DFT (PBEsol) predicts that $\mathrm{Ge_{Ga}}$ (site 1 of 2) in In$_{5}$Ga$_{2}$As$_{7}$ (space group Cm) (1-in-6 replacement) (remark: doubtful) has a substitution energy of 0.84 eV.
PET-OMat-S (machine-learned potential) predicts that Te substituting for Br in Tl2PdCl3Br (space group Amm2) (1 in 4) has a substitution energy of 1.80 eV.
rVV10 gives I substituting for Se (site 6 of 6) in Hf4SSe6Te (space group P3m1) (1 in 24) a substitution energy of 0.35 eV.
DFT (PBEsol) predicts that $\mathrm{Cl_{F}}$ (site 3 of 3) in Cs$_{3}$CuF$_{6}$ (space group P-1) (1-in-18 replacement) has a substitution energy of 1.66 eV.
WC gives W substituting for V (site 1 of 2) in CaV3Sb4 (space group Fmmm) (1 in 12) (remark: doubtful: it includes the strain energy of another functional's geometry) a substitution energy of 1.24 eV.
DFT (LDA) predicts that $\mathrm{Pd_{Pt}}$ in Sc$_{3}$Pt$_{2}$Au (space group P4/mmm) (1-in-8 replacement) (remark: doubtful: it includes the strain energy of another functional's geometry) has a substitution energy of 0.55 eV.
rVV10 predicts that $\mathrm{As_{Te}}$ (site 1 of 2) in Sn$_{2}$S$_{3}$Te (space group P1) (1-in-4 replacement) (remark: doubtful) has a substitution energy of 0.57 eV.
DFT (r2SCAN) gives $\mathrm{F_{O}}$ (site 2 of 3) in WPO$_{5}$ (space group C2/c) (1-in-20 replacement) a substitution energy of 1.16 eV.
DFT (r2SCAN) predicts that $\mathrm{Hf_{Mo}}$ in WC-type molybdenum monocarbide (1-in-18 replacement) (remark: doubtful) has a substitution energy of 0.48 eV.
DFT (r2SCAN) predicts that Cd substituting for Hf in Hf2S (space group P63/mmc) (1 in 16) has a substitution energy of 1.30 eV.
DFT (LDA) predicts that $\mathrm{Ti_{Sc}}$ (site 1 of 2) in Sc$_{2}$GaAl$_{3}$N$_{6}$ (space group P4mm) (1-in-8 replacement) (remark: doubtful: it includes the strain energy of another functional's geometry) has a substitution energy of 0.31 eV.
HSE06+D3(BJ) gives $\mathrm{Sb_{S}}$ (site 2 of 3) in Hf$_{3}$Sn$_{2}$S$_{3}$Se$_{7}$ (space group P3m1) (1-in-9 replacement) (remark: doubtful: it includes the strain energy of another functional's geometry) a substitution energy of 3.71 eV.
TM predicts that $\mathrm{As_{S}}$ (site 3 of 3) in Sn$_{4}$S$_{3}$Se$_{3}$Te$_{2}$ (space group Pm) (1-in-6 replacement) (remark: doubtful: it includes the strain energy of another functional's geometry) has a substitution energy of 1.03 eV.
hybrid DFT (HSE06) predicts that $\mathrm{Na_{Ti}}$ in h-TiAl$_{2}$ (1-in-12 replacement) has a substitution energy of 2.70 eV.
PET-OMat-S (machine-learned potential) gives $\mathrm{Ge_{Ga}}$ in Mg$_{4}$In$_{5}$Ga (space group P4/mmm) (1-in-4 replacement) a substitution energy of 0.26 eV.
DFT (LDA) predicts that In substituting for Cd in Cu2CdGeTe4 (space group I-42m) (1 in 5) (remark: doubtful: it includes the strain energy of another functional's geometry) has a substitution energy of 0.22 eV.
r2SCAN+SOC predicts that $\mathrm{Al_{Ge}}$ in SnPtGe (space group F-43m) (1-in-8 replacement) (remark: doubtful: it includes the strain energy of another functional's geometry) has a substitution energy of -1.21 eV.
DFT (PBEsol) predicts that Br substituting for Cl in Ac2NOCl (space group P3m1) (1 in 9) has a substitution energy of 0.41 eV.
hybrid DFT (HSE06) predicts that C substituting for O (3-fold site) in GdNbO4 (space group C2/c) (1 in 16) (remark: doubtful: it includes the strain energy of another functional's geometry) has a substitution energy of 8.88 eV.
r2SCAN+SOC predicts that $\mathrm{Si_{In}}$ in Sc$_{3}$In$_{2}$AlN$_{6}$ (space group P2/m) (1-in-4 replacement) has a substitution energy of -0.37 eV.
BEEF-vdW predicts that Na substituting for Mg (next to 1 S and 3 Se) in MgCdSSe (space group Cm) (1 in 8) (remark: doubtful: it includes the strain energy of another functional's geometry) has a substitution energy of 2.01 eV.
DFT (r2SCAN) predicts that $\mathrm{Al_{In}}$ in Mg$_{2}$Rh$_{3}$In (space group P4/mmm) (1-in-4 replacement) has a substitution energy of -1.08 eV.
vdW-DF-cx gives Al substituting for Zn in Sc3Cu2Zn (space group P4/mmm) (1 in 4) (remark: doubtful: it includes the strain energy of another functional's geometry) a substitution energy of -0.24 eV.
DFT (LDA) predicts that $\mathrm{Si_{As}}$ in AsP$_{3}$ (space group R3) (1-in-18 replacement) (remark: doubtful: it includes the strain energy of another functional's geometry) has a substitution energy of 0.54 eV.
DFT (r2SCAN) predicts that $\mathrm{Cd_{Al}}$ in Zr$_{3}$Ta$_{2}$AlC$_{2}$ (space group P3m1) (1-in-4 replacement) has a substitution energy of 0.97 eV.
r2SCAN+D3(BJ)-ATM+SOC predicts that Rb substituting for K in KAg2 (space group P63/mmc) (1 in 12) (remark: doubtful: it includes the strain energy of another functional's geometry) has a substitution energy of 0.23 eV.
DFT (LDA) predicts that $\mathrm{Ge_{Sb}}$ in Ga$_{2}$SbS$_{4}$ (space group I4/m) (1-in-4 replacement) (remark: doubtful: it includes the strain energy of another functional's geometry) has a substitution energy of 0.14 eV.
SevenNet-0 (machine-learned potential) predicts that As substituting for Se in Hg4S2SeTe (space group Pmm2) (1 in 4) has a substitution energy of 0.62 eV.
SevenNet-l3i5 (machine-learned potential) gives $\mathrm{Pd_{Ag}}$ (next to 3 In and 6 Sr) in SrAgIn (space group P31m) (1-in-9 replacement) a substitution energy of -0.78 eV.
PET-OMat-S (machine-learned potential) gives $\mathrm{Ti_{Al}}$ in A15 Mo$_{3}$Al (space group Pm-3n) (1-in-8 replacement) a substitution energy of 0.79 eV.
rSCAN gives $\mathrm{Ba_{K}}$ in KBe$_{2}$BO$_{3}$F$_{2}$ (space group R32) (1-in-4 replacement) (remark: doubtful: it includes the strain energy of another functional's geometry) a substitution energy of 1.01 eV.
DFT (PBEsol) predicts that $\mathrm{Na_{Mg}}$ in huanzalaite (magnesium wolframate) (1-in-4 replacement) has a substitution energy of 4.38 eV.